Compound; Space group; System; Method; Remark; Result
amorphous InGaZnO4 (a-InGaZnO4); -; "Zn atom (bonded to 4 O; 2.95 Å from the defect) at an O vacancy holding one H (charge +1; as H on metal; the missing O was bonded to 1 In, 1 Ga and 1 Zn; nearest metals Ga at 1.8 Å, Zn at 2.1 Å, In at 2.4 Å, Zn at 3.0 Å and Ga at 3.5 Å)"; r2SCAN; "not checked against measurements; a learned potential made the glass; includes a lasting rearrangement of the glass; without the cell's charged background, about 0.2 eV higher per unit of positive charge; with the core hole its sign may differ"; "Zn 1s binding energy shift in the initial-state approximation, relative to the Zn mean in the pristine film 0.37 eV; initial-state chemical shift of the Zn 1s XPS binding energy from the same atom's defect-free value -0.07 eV"
gas-phase reaction RuI3 → RuI2 + I; -; -; CCSD(T)//PBE0-D3(BJ); "not checked against measurements; the program warned about an electronic state; spin-orbit coupling is treated only roughly"; heat of reaction, ΔH, at 298 K 147.8 kJ/mol
the gas-phase dissociative ionization e⁻ + GeHI3 → GeHI2 + I⁺ + 2 e⁻; -; -; B2GP-PLYP-D3(BJ)//ωB97X-D3(BJ); not checked against measurements; thermochemical threshold E_th(0 K) 12.83 eV
conversion of adsorbed CCHCHCHC(C)O and adsorbed oxygen into adsorbed CCHCHCC(C)O and adsorbed OH on Ir(211); -; -; optB88-vdW//rev-vdW-DF2; the same calculation in rev-vdW-DF2 missed its lab check; activation barrier with respect to the separately adsorbed reactants 1.77 eV
ZrN; Fm-3m; coherent (111) twin boundary with cations at the boundary plane; RPBE on r2SCAN geometries; not checked against measurements; planar fault energy 94.4 mJ/m²
gaseous Co(OMe); -; name: methoxocobalt; ωB97M-V without VV10//ωB97X-D3(BJ); "not checked against measurements; a ground state's spin is unsure; spin-contaminated"; mean static electronic polarisability 10.3 Å^3
initially bare NiSi(010), in the setting Pnma, whose b is the shortest axis, after adsorbing 3.5 Cl per nm²; -; 1.13 nm² cell; r2SCAN+rVV10; the starting surface has a lower form; "Q_Bader (mean, before modification) of surface Si that ends up bonded to 1 added Cl 0.28 e; ⟨q_Bader⟩ after modification, surface Si coordinated by 1 added Cl 0.90 e; avg. length of intact Si–Ni/Si–Si back bonds, before modification, surface Si binding 1 added Cl 2.349 angstrom; mean back-bond length after the modification step for surface silicon bearing 1 added Cl (intact bonds to nickel and silicon only) 2.394 angstrom"
gas-phase dissociation MoCl3(NEtMe)⁻ → MoCl2(NEtMe) + Cl⁻; -; -; ωB97M-V//ωB97X-D3(BJ); not checked against measurements; dissociation energy D_0 2.03 eV
OH-terminated α-cristobalite SiO2(101) bearing 4.9 single Si–OH groups per square nanometer; -; "C atom (in C3H11HfO6Ti; bonded to 3 H and O; one of 3 alike) of the adsorbed product of the step Hf-O-H* + Ti(OMe)4 → Hf-O-Ti(OMe)3* + MeOH (earlier: HfCl4 binds at O-H and loses Cl as HCl, then H2O replaces the grafted group's Cl with OH, releasing HCl (three times)), surface concentration Γ = 0.61 nm⁻²"; r2SCAN ΔSCF on r2SCAN+rVV10 geometries; "not checked against measurements; the product may have lower forms"; "core-level C 1s binding-energy shift (relative to C bonded to 3 H and O in gaseous Ti(OMe)4) 0.63 eV; initial-state part of the C 1s shift (relative to C bonded to 3 H and O in gaseous Ti(OMe)4) 1.06 eV; final-state (screening) part of the C 1s shift (relative to C bonded to 3 H and O in gaseous Ti(OMe)4) -0.43 eV"
w-AlN; -; Y_Al, isotropic average, with 1e20 neutral defects per cm³; HSE06 (partly with r2SCAN force constants) + T-matrix and Boltzmann transport; the same calculation in r2SCAN missed its lab check; "loss of lattice thermal conductivity (LTC) at 300 K 61 %; additional thermal resistivity at 300 K 4.6 m K/kW"
Ge(001)-(2×1), bare except at the reaction site; -; "reaction SiH2* → SiH* + H* (decomposition of an adsorbed fragment; the group's H moves to a surface Ge atom that is bonded to its site) bridging neighbouring atoms of two dimers in one row (Ge and Ge), lateral cell area of 2.56 nm²"; transition-state theory on r2SCAN+rVV10; this method missed its lab check on barriers; "common logarithm of the reaction rate constant over the barrier (s⁻¹) at T = 300 °C 3.9; common logarithm of the reaction rate constant over the barrier (s⁻¹) at T = 400 °C 5.3; common logarithm of the reaction rate constant over the barrier (s⁻¹) at T = 500 °C 6.3"
amorphous Al2O3 with 7.2 OH/nm²; -; full inhibitor layer of pyridine (bound by pyridine → pyridine*), 0.9 molecules per nm² in a 1.11 nm² surface cell; transition-state theory on rev-vdW-DF2//r2SCAN+rVV10; "r2SCAN+rVV10 missed its lab check on layers' densities and losses; one more molecule would fit; one patch of a glass that a learned potential made; the slab has a lower form"; "log10 of the rate coefficient for molecular desorption in s⁻¹ at 150 °C 2.7; log10 of the rate coefficient for molecular desorption in s⁻¹ at 250 °C 5.4; log10 of the rate coefficient for molecular desorption in s⁻¹ at 350 °C 7.3; log10 of the rate coefficient for molecular desorption in s⁻¹ at 450 °C 8.6"
gas-phase dissociative ionization e⁻ + Si(vinyl)Cl3 → Si(vinyl)Cl2 + Cl⁺ + 2 e⁻; -; -; ωB97M-V//ωB97X-D3(BJ); not checked against measurements; thermochemical threshold E_th(0 K) 17.81 eV
gas-phase ion-pair formation e⁻ + AsMe2(NHMe) → AsMe2⁻ + NHMe⁺ (rearranged) + e⁻; -; -; CCSD(T)//ωB97X-D3(BJ); not checked against measurements; thermochemical threshold E_th(0 K) 7.97 eV
wurtzite ZnO; P63mc; spherical average; r2SCAN + Boltzmann transport (3- and 4-phonon scattering); not checked against measurements; κ_L (300 K, isotopically pure) 53.2 W m-1 K-1
Fe adatom on free-standing monolayer black phosphorus; -; -; HSE06; "the same atoms are lower as another defect; not checked against measurements"; binding energy of the free neutral atom to the sheet (positive if bound) 1.75 eV
an O vacancy in amorphous In2O3; -; 180-atom sample no. 3; HSE06 (relaxed in HSE06) + transition-state theory with r2SCAN prefactors; "a learned potential made the glass; not checked against measurements"; "activation energy for defect diffusion (charge +2, 100–400 °C) 1.15 eV; log10 D_0 (cm²/s), q = +2, 100–400 °C -2.0"
amorphous SiBCN with 8% H (modelled as Si28B24N54C8H10); -; reaction Si-N + H2 → Si-H + H-N of one molecule with one Si-N bond, at one 1.77 Å bond picked as typical, with the attacked Si bonded to 4 N, and the leaving N to 1 B and 2 Si at angles of 110° and 130° to the bond; rev-vdW-DF2 on r2SCAN+rVV10 geometries; "not checked against measurements; the glass is a bond-switching model; this glass's gap and easiest reactions may be those of defects"; energy of the unreacted molecule adjacent to the bond vs. the isolated molecule and guest-free glass -0.19 eV
HfCl4 adsorbate on a bare m-HfO2(001) slab; -; adsorbed without dissociation, 0.95/nm²; RPA+rSE@PBEsol//r2SCAN+rVV10; "not checked against measurements; partly dissociated, with a bond stretched by over 18%; the surface is metastable, as it has a lower form; a bond of the surface opens"; adsorption energy, defined as E(adsorbate/surface) − E(surface) − E(free adsorbate) -4.39 eV
gas-phase dipolar dissociation e⁻ + CF3COOH → CF3CO2⁺ (ion–neutral complex) + H⁻ + e⁻; -; parent molecule: trifluoroacetic acid; B2GP-PLYP-D3(BJ)//ωB97X-D3(BJ); not checked against measurements; thermochemical threshold E_th(0 K) 11.64 eV
Se–Mo pair (neutral atoms, isolated); -; ΔE = E_pair − ΣE_atom, lowest electronic state identified; scalar-relativistic Hartree-Fock; not checked against measurements; "V(r = 0.3 Å) 8994.3 eV; V(r = 0.35 Å) 6013.9 eV; V(r = 0.4 Å) 4182.9 eV; V(r = 0.45 Å) 3038.4 eV; V(r = 0.5 Å) 2206.9 eV; V(r = 0.6 Å) 1170.5 eV"
Sc3Ni2Si3; Cmcm; relaxed using the r2SCAN functional, a the shortest axis and c the longest; r2SCAN + Boltzmann transport with a constant mean free path; this method missed its lab check; "single-band carrier concentration at 295 K from the absolute value of the mean R_H 1.83 ×10²² cm⁻³; Hall-effect mobility at 295 K per nm of carrier mean free path 1.23 cm² V⁻¹ s⁻¹"
MgO; Fm-3m; Ag_i, in the lowest-lying minimum on its diffusion path; r2SCAN; "a rival form or path lies close; not checked against measurements"; "lowest diagonal component of the elastic dipole tensor in its principal axes, for charge state +1 and a Fermi level at the valence band edge (positive if it swells the crystal) 23.0 eV; P_2 (principal elastic dipole components ordered P_1 ≤ P_2 ≤ P_3, positive = expansive), q = +1, E_F = E_VBM 38.3 eV; P_1 in the +1 charge state for E_F = E_v (elastic dipole principal values ordered P_1 ≥ P_2 ≥ P_3, positive for dilatation of the crystal) 38.9 eV"
loss of one Br atom from adsorbed SiBrI to the surface, forming SiI* and Br*, on Si-terminated NbSi2(10-12); -; -; harmonic transition-state theory on rev-vdW-DF2; this method missed its lab check on barriers; "log10 of the rate constant of the forward reaction in s⁻¹ at 200 °C 10.8; log10 of the rate constant of the forward reaction in s⁻¹ at 300 °C 11.0; log10 of the rate constant of the forward reaction in s⁻¹ at 400 °C 11.2"